First-principles data

With PBE, we obtain for CsKIBr (C2/m) a ΔH_f of -1.62 eV/atom. With PBE, we obtain for K2BaGeS4 (Cmc21) a magnetic moment of 0.00 μ_B/atom.